{"compound": "bilayer of GaSe-type GaInSe2 (Se-In-Ga-Se from the bottom) on GaSe-type GaInSe2 (Se-Ga-In-Se from the bottom) in AbbA BaaB stacking", "system": "sites lettered from the bottom, anions in capitals", "method": "rev-vdW-DF2 with spin-orbit coupling", "remark": "not checked against measurements", "valence band maximum relative to the vacuum above (at 0.19 of the way from Γ to K) [eV]": -5.665, "share of the valence band maximum on layer 1 from the bottom [%]": 50, "share of the valence band maximum on layer 2 from the bottom [%]": 50, "conduction band minimum relative to the vacuum above (at Γ) [eV]": -4.716, "share of the conduction band minimum on layer 1 from the bottom [%]": 50, "share of the conduction band minimum on layer 2 from the bottom [%]": 50}
{"compound": "In impurity at the Mo(110)/bcc-Ta(110) coincidence-site-lattice interface", "system": "one solute atom per 0.63 nm², matched at 9:8 surface cells, rotated by 19.5°, Ta strained by 1.1% and 1.1%", "method": "r2SCAN", "remark": "not checked against measurements; an idealized interface, with no sites tried inside the Ta; an atom of the conductor has entered the other material", "segregation energy from a substitutional site in bulk Mo (negative if bound) (most stable site) [eV]": 0.00}